{"compound": "Mg2Cr5C3", "space_group": "R-3m", "method": "r2SCAN", "atomic volume [A^3/atom]": 12.6}
{"compound": "tetragonal Fe4Rh3Ir9", "space_group": "#123", "method": "r2SCAN", "tensile strain at maximum stress [%]": 8, "ideal tensile strength along ⟨100⟩ [GPa]": 20.4}
{"compound": "monoclinic CrRuSbO7", "space_group": "#9", "method": "r2SCAN+U+rVV10", "atomic volume [A^3/atom]": 10.5}
{"compound": "FeNiAs", "space_group": "P4/nmm", "system": "double counting: fixed, bands: r2scan, kelvin: 600", "method": "r2SCAN+DMFT at 600 K with a fixed double counting, paramagnetic", "charge gap of the paramagnetic DMFT solution [eV]": 0.0, "largest screened local moment along one axis from paramagnetic DMFT [Bohr magnetons]": 1.70, "largest equal-time local moment along one axis in DMFT [Bohr magnetons]": 2.29}
{"compound": "orthorhombic Sr2VO4F", "space_group": "#33", "method": "r2SCAN", "net magnetic moment μ [Bohr magnetons per atom]": 0.00}
{"compound": "(010) monoclinic LaMoN3 surface", "space_group": "#15", "method": "r2SCAN", "specific surface energy [J/m²]": 0.95}
{"compound": "(101) tetragonal Ba8Ta9O27 surface", "space_group": "#123", "method": "r2SCAN", "specific surface energy [J/m²]": 1.27}
{"compound": "tetragonal Zn2GaSbN4", "space_group": "#119", "method": "r2SCAN+rVV10", "net magnetic moment μ [Bohr magnetons per atom]": 0.00}
{"compound": "(301) tetragonal CaY2O4 surface", "space_group": "#122", "method": "r2SCAN", "specific surface energy [J/m²]": 1.37}
{"compound": "trigonal CoIn2Te4", "space_group": "#156", "method": "r2SCAN+rVV10", "remark": "the magnetic order is undecided", "site magnetic moment (max.) [Bohr magnetons]": 2.23, "μ_0M_s [T]": 0.00}
{"compound": "Lu4FeCo3C4", "space_group": "Pmmm", "method": "PBEsol", "bulk elastic modulus [GPa]": 155}
{"compound": "K2Cd4MnO4(ClO4)(OH)8", "space_group": "P21", "method": "r2SCAN", "atomic volume [A^3/atom]": 12.5}
{"compound": "(203) tetragonal Li6Mn2ON2S surface", "space_group": "#99", "method": "r2SCAN", "remark": "may be polar", "specific surface energy [J/m²]": 0.65}
{"compound": "monoclinic La2Ni2Se5", "space_group": "#11", "method": "r2SCAN+rVV10", "formation energy from the elements [eV/atom]": -1.40}
{"compound": "neltnerite (CaMn6SiO12)", "method": "r2SCAN+U", "site magnetic moment (max.) [Bohr magnetons]": 3.43, "μ_0M_s [T]": 1.31, "energy change from FM to the most stable non-FM ordering [meV per magnetic atom]": 19}
{"compound": "monoclinic Co2MnSiO6", "space_group": "#13", "method": "r2SCAN+U", "mass per unit volume [g/cm^3]": 4.65}